Calculated properties

initial intermediate in aqueous-phase Sn–O bond breaking by HF₂⁻ in the Sn(OH)₃–OSn(OH)₃ cluster model of SnO₂, 1 further explicit water, etchant at 1 mol/L, a path on which the metal first binds the new group; at this point: with the bond whole and a new group other than water on the metal | ωB97M-V/SMD//B3LYP-D4 | Wiberg bond order between the central Sn and the leaving O 0.48 | net atomic charge of the tin centre from intrinsic atomic orbitals 2.00 e | IAO partial charge of the leaving oxygen atom -0.98 e | Sn–F Wiberg index for the newly created bond 0.45
second transition state in the aqueous cleavage of the Sn-O bond of Sn(CH3)(OH)2-OSn(OH)2CH3 (a cluster model of a tin-oxo resist) by HF2⁻ with NH4⁺, 3 further explicit waters, etchant at 1 mol/L, its parts already together, a path on which the metal first binds the new group; at this point: Sn-F forms | ωB97M-V/SMD//B3LYP-D4 | Wiberg bond order between the central Sn and the leaving O 0.66 | net atomic charge of the tin centre from intrinsic atomic orbitals 1.85 e | IAO partial charge of the leaving oxygen atom -1.00 e | Sn-F WBO (bond being formed) 0.05
the third transition state in the aqueous cleavage of the Sn-O bond of Sn(OH)3-OSn(OH)2CH3 (a cluster model of a tin-oxo resist) by HF, 3 further explicit waters, etchant at 1 mol/L, a path on which the metal first binds the new group; at this point: Sn-O breaks | ωB97M-V/SMD//B3LYP-D4 | Wiberg bond order between the central Sn and the leaving O 0.04 | net atomic charge of the tin centre from intrinsic atomic orbitals 2.01 e | IAO partial charge of the leaving oxygen atom -0.93 e
second intermediate in the aqueous cleavage of the Sn-O bond of Sn(OH)3-OIn(OH)2(H2O) (a cluster model of an oxide of In, Ga, Zn or Sn, such as IGZO or ITO) by H2O2 (keeping its O-O bond), 3 further explicit waters, etchant at 1 mol/L, a path on which the metal first binds the new group; at this point: with the bond whole and a new group other than water on the metal | ωB97M-V/SMD//B3LYP-D4 | Wiberg bond order between the central Sn and the leaving O 0.37 | net atomic charge of the tin centre from intrinsic atomic orbitals 1.93 e | IAO partial charge of the leaving oxygen atom -0.87 e
third transition state in the aqueous cleavage of the Sn-O bond of Sn(CH3)(OH)2-OSn(OH)2CH3 (a cluster model of a tin-oxo resist) by HF2⁻, 3 further explicit waters, etchant at 1 mol/L, a path on which the metal first binds the new group; at this point: 2 H transfers | ωB97M-V/SMD//B3LYP-D4 | Wiberg bond order between the central Sn and the leaving O 0.40 | net atomic charge of the tin centre from intrinsic atomic orbitals 1.89 e | IAO partial charge of the leaving oxygen atom -0.93 e
third transition state in the aqueous cleavage of the Sn-O bond of Sn(OH)3-OSn(OH)3 (a cluster model of SnO2) by oxalic acid, 3 further explicit waters, etchant at 1 mol/L, a path on which the metal first binds the new group; at this point: Sn-O forms | ωB97M-V/SMD//B3LYP-D4 | Wiberg bond order between the central Sn and the leaving O 0.43 | net atomic charge of the tin centre from intrinsic atomic orbitals 2.00 e | IAO partial charge of the leaving oxygen atom -0.85 e
the second transition state in the aqueous cleavage of the Sn-O bond of Sn(OH)3-OSn(OH)3 (a cluster model of SnO2) by HF2⁻, no further explicit waters, etchant at 1 mol/L, a path on which the metal first binds the new group; at this point: Sn-O breaks and H transfer | ωB97M-V/SMD//B3LYP-D4 | Wiberg bond order between the central Sn and the leaving O 0.05 | net atomic charge of the tin centre from intrinsic atomic orbitals 2.05 e | IAO partial charge of the leaving oxygen atom -0.91 e
the fourth transition state in the aqueous cleavage of the Sn-O bond of Sn(CH3)(OH)2-OSn(OH)2CH3 (a cluster model of a tin-oxo resist) by HF2⁻ with NH4⁺, 3 further explicit waters, etchant at 1 mol/L, its parts already together, a path on which the metal first binds the new group; at this point: Sn-O breaks | ωB97M-V/SMD//B3LYP-D4 | Wiberg bond order between the central Sn and the leaving O 0.04 | net atomic charge of the tin centre from intrinsic atomic orbitals 1.89 e | IAO partial charge of the leaving oxygen atom -0.90 e
first transition state in the aqueous cleavage of the Sn-O bond of Sn(CH3)(OH)2-OSn(OH)2CH3 (a cluster model of a tin-oxo resist) by H2SO4, 3 further explicit waters, etchant at 1 mol/L, its parts already together, a path on which the metal first binds the new group; at this point: Sn-O forms | ωB97M-V/SMD//B3LYP-D4 | Wiberg bond order between the central Sn and the leaving O 0.43 | net atomic charge of the tin centre from intrinsic atomic orbitals 1.84 e | IAO partial charge of the leaving oxygen atom -0.83 e | Sn-O WBO (bond being formed) 0.10
first transition state in the aqueous cleavage of the Sn-O bond of Sn(OH)3-OGa(OH)2(H2O) (a cluster model of an oxide of In, Ga, Zn or Sn, such as IGZO or ITO) by H3PO4, 3 further explicit waters, etchant at 1 mol/L, a path on which the metal first binds the new group; at this point: Sn-O forms | ωB97M-V/SMD//B3LYP-D4 | Wiberg bond order between the central Sn and the leaving O 0.40 | net atomic charge of the tin centre from intrinsic atomic orbitals 1.97 e | IAO partial charge of the leaving oxygen atom -0.84 e | Sn-O WBO (bond being formed) 0.04
first intermediate in the aqueous cleavage of the Sn-O bond of Sn(OH)3-OSn(OH)3 (a cluster model of SnO2) by NH2OH (by its O), 3 further explicit waters, etchant at 1 mol/L, a path on which the metal first binds the new group; at this point: with the bond whole and a new group other than water on the metal | ωB97M-V/SMD//B3LYP-D4 | Wiberg bond order between the central Sn and the leaving O 0.40 | net atomic charge of the tin centre from intrinsic atomic orbitals 1.94 e | IAO partial charge of the leaving oxygen atom -0.86 e
second intermediate in the aqueous cleavage of the Sn-O bond of Sn(OH)3-OSi(OH)3 (a cluster model of a silicate of Sn) by HF with H3O⁺, 3 further explicit waters, etchant at 1 mol/L, its parts already together, a path on which the metal first binds the new group; at this point: with the bond whole and a new group other than water on the metal | ωB97M-V/SMD//B3LYP-D4 | Wiberg bond order between the central Sn and the leaving O 0.32 | net atomic charge of the tin centre from intrinsic atomic orbitals 2.03 e | IAO partial charge of the leaving oxygen atom -0.87 e | Sn–F Wiberg index for the newly created bond 0.50
second intermediate in the aqueous cleavage of the Sn-O bond of Sn(CH3)(OH)2-OSn(OH)2CH3 (a cluster model of a tin-oxo resist) by H3PO4, 3 further explicit waters, etchant at 1 mol/L, a path on which the metal first binds the new group; at this point: with the bond whole and a new group other than water on the metal | ωB97M-V/SMD//B3LYP-D4 | Wiberg bond order between the central Sn and the leaving O 0.48 | net atomic charge of the tin centre from intrinsic atomic orbitals 1.85 e | IAO partial charge of the leaving oxygen atom -0.85 e
the second transition state in the aqueous cleavage of the Sn-O bond of Sn(OH)3-OSi(OH)3 (a cluster model of a silicate of Sn) by H3PO4, 3 further explicit waters, etchant at 1 mol/L, a path on which the metal first binds the new group; at this point: 2 H transfers | ωB97M-V/SMD//B3LYP-D4 | Wiberg bond order between the central Sn and the leaving O 0.37 | net atomic charge of the tin centre from intrinsic atomic orbitals 1.97 e | IAO partial charge of the leaving oxygen atom -0.94 e
Sn(OH)₃–OSn(OH)₃ in an aqueous environment, reactant, before attack at the bond written as a dash | ωB97M-V/SMD//B3LYP-D4 | Wiberg bond order between the central Sn and the leaving O 0.71 | net atomic charge of the tin centre from intrinsic atomic orbitals 2.04 e | IAO partial charge of the leaving oxygen atom -1.03 e | energy of the highest occupied molecular orbital -11.376 eV | lowest unoccupied MO energy (orbital may be spatially diffuse) -0.592 eV
second transition state in the aqueous cleavage of the Sn-O bond of Sn(OH)3-OSn(OH)2CH3 (a cluster model of a tin-oxo resist) by F⁻, 3 further explicit waters, etchant at 1 mol/L, a path on which the metal first binds the new group; at this point: Sn-O breaks | ωB97M-V/SMD//B3LYP-D4 | Wiberg bond order between the central Sn and the leaving O 0.06 | net atomic charge of the tin centre from intrinsic atomic orbitals 1.97 e | IAO partial charge of the leaving oxygen atom -0.92 e